DFT results

| Formula | Symmetry | Case | Theory | Remark | Result |
|---|---|---|---|---|---|
| tetragonal VIr | - | +1% biaxial strain in (100), no Poisson relaxation | r2SCAN | - | DOS within ~0.2 eV of EF 1.062 states/eV per atom; average electron speed at the Fermi level 4.496 10⁵ m/s; ΔE vs. the undeformed cell 5.990 meV atom⁻¹; mean biaxial stress (tension positive) 6.719 GPa |
| monoclinic SrCuIn | C2/m | fixed SrAgIn cell | SG4 | - | DOS within ~0.2 eV of EF 0.570 states/eV per atom |
| tetragonal Ag2Zn | I4/mmm | - | M11-L | - | DOS within ~0.2 eV of EF 0.290 states/eV per atom; average electron speed at the Fermi level 11.27 10⁵ m/s |
| cubic Co3Ni | Pm-3m | - | revTPSS | - | DOS within ~0.2 eV of EF 1.007 states/eV per atom; average electron speed at the Fermi level 3.109 10⁵ m/s; DOS spin polarization near EF -71.11 %; max. atomic spin moment ms 1.687 μ_B |
| monoclinic PdSnTe4 | C2/m | - | vdW-DF2 | - | DOS within ~0.2 eV of EF 0.432 states/eV per atom |
| tetragonal SrRhIrGe2 | I-4m2 | - | vdW-DF-cx | - | DOS within ~0.2 eV of EF 0.280 states/eV per atom |
| tetragonal VTiRh6 | P4/mmm | - | HSEsol | - | DOS within ~0.2 eV of EF 0.395 states/eV per atom |
| Hf6NiGe2 | P-62m | +0.5% uniaxial strain along [0001] | r2SCAN | - | DOS within ~0.2 eV of EF 0.826 states/eV per atom; ΔE vs. the undeformed cell 0.163 meV atom⁻¹; applied uniaxial stress (σ > 0 for tension) 0.453 GPa |
| trigonal Ba2TiMnSe6 | P-3m1 | +2.25% (0001) biaxial strain | HSE06 | not the ground state | DOS within ~0.2 eV of EF 0.090 states/eV per atom; DOS spin polarization near EF 88.74 %; max. atomic spin moment ms 3.706 μ_B; ΔE vs. the undeformed cell 6.553 meV atom⁻¹; mean biaxial stress (tension positive) 1.750 GPa |
| tetragonal Zr2AuCu | P4/mmm | - | r2SCAN | doubtful | DOS within ~0.2 eV of EF 1.134 states/eV per atom |
| tetragonal YPt3P | I4mm | - | rev-vdW-DF2 | - | DOS within ~0.2 eV of EF 0.385 states/eV per atom |
| tetragonal RhIr2 | I4/mmm | fixed RhCu2 cell | r2SCAN+rVV10 | - | DOS within ~0.2 eV of EF 0.813 states/eV per atom; average electron speed at the Fermi level 7.369 10⁵ m/s |
| tetragonal Au4Si | I-42m | under uniaxial strain of -4.5% in the [110] direction | optB88-vdW | - | DOS within ~0.2 eV of EF 0.136 states/eV per atom; applied uniaxial stress (σ > 0 for tension) -2.201 GPa |
| tetragonal PdNiGe | P4/nmm | -0.75% (110) biaxial strain | MGGAC | - | DOS within ~0.2 eV of EF 0.160 states/eV per atom |
| trigonal VPtS2Se2 | P3m1 | - | LDA | - | DOS within ~0.2 eV of EF 0.497 states/eV per atom; DOS spin polarization near EF 34.34 %; max. atomic spin moment ms 1.021 μ_B |
| trigonal BaLuCu2Ge2 | P-3m1 | - | OFR2 | - | DOS within ~0.2 eV of EF 0.421 states/eV per atom |